Calculated properties

| crystal | space group | method | ΔE_f [eV per atom] |
|---|---|---|---|
| Cs2LiRhI6 | P-3m1 | r2SCAN+rVV10 | -1.14 |
| Li2AmO3 | Cmmm | r²SCAN | -2.52 |
| TiCo8 | I4/mmm | r²SCAN | -0.05 |
| LaY8 | Fmm2 | r²SCAN | 0.05 |
| BaLaNiRuO6 | I-4 | r2SCAN+U | -2.36 |
| Ra3PuSe7 | Imm2 | r2SCAN+rVV10 | -1.71 |
| Hf4NiPt | I422 | r²SCAN | -0.56 |
| BiScMoO6 | P-31c | r²SCAN | -2.36 |